Computed values

According to the Wannier-Mott model (on r2SCAN's masses and permittivity), Ba3Sr3Bi2N2 in P63/mmc (remark: by the Wannier-Mott model) has a computed Eb of the optical-gap exciton of 0.02 eV.
According to the Wannier-Mott model (on r2SCAN's masses and permittivity), La2Te2S in Pnma, orthorhombic (remark: by the Wannier-Mott model) has a computed Eb of the optical-gap exciton of 0.05 eV.
According to the Wannier-Mott model (on r2SCAN's masses and permittivity), BaIn4Te7 in Pmn21, orthorhombic (remark: by the Wannier-Mott model) has a computed Eb of the optical-gap exciton of 0.06 eV.
According to the Wannier-Mott model (on r2SCAN's masses and permittivity), LaMoN3 in R3c, rhombohedral (remark: by the Wannier-Mott model) has a computed Eb of the optical-gap exciton of 0.07 eV.
According to the Wannier-Mott model (on r2SCAN's masses and permittivity), Ag3AsSe4 in Pmn21, orthorhombic (remark: by the Wannier-Mott model) has a computed Eb of the optical-gap exciton of 0.01 eV.
At the the Wannier-Mott model (on r2SCAN's masses and permittivity) level, Zn3BeTe4 in P-43m, cubic (remark: by the Wannier-Mott model) shows a computed Eb of the optical-gap exciton of 0.04 eV.
At the the Wannier-Mott model (on r2SCAN's masses and permittivity) level, InSiTe3 in P-31m, trigonal (remark: by the Wannier-Mott model) shows a computed Eb of the optical-gap exciton of 0.03 eV.
At the the Wannier-Mott model (on r2SCAN's masses and permittivity) level, PbB2Se4 in I422, tetragonal (remark: by the Wannier-Mott model) shows a computed Eb of the optical-gap exciton of 0.07 eV.
According to the Wannier-Mott model (on r2SCAN's masses and permittivity), TlHgSbTe3 in Cmc21, orthorhombic (remark: by the Wannier-Mott model) has a computed Eb of the optical-gap exciton of 0.00 eV.
According to the Wannier-Mott model (on r2SCAN's masses and permittivity), SrCaGe in Pnma, orthorhombic (remark: by the Wannier-Mott model) has a computed Eb of the optical-gap exciton of 0.01 eV.
According to the Wannier-Mott model (on r2SCAN's masses and permittivity), rhombohedral BiAlO3 in R3c, rhombohedral (remark: by the Wannier-Mott model) has a computed Eb of the optical-gap exciton of 0.18 eV.
At the the Wannier-Mott model (on r2SCAN's masses and permittivity) level, BaRh2Si9 in C2/c, monoclinic (remark: by the Wannier-Mott model) shows a computed Eb of the optical-gap exciton of 0.00 eV.